DFT results

Task: estimate the DD-PBE0 on HSE06 geometries result for substitutional F on the O site next to substitutional Ti on the Hf site in m-HfO2 (charge -1, spin 1, on the O site with 3 Hf at a mean 2.08 Å, about C1 symmetry, nucleus: Hf with 7 O at 2.07 to 2.27 Å, 3.31 Å from the atom with the most spin).
Answer: spin density integrated over the atom's Voronoi cell 0.011 electrons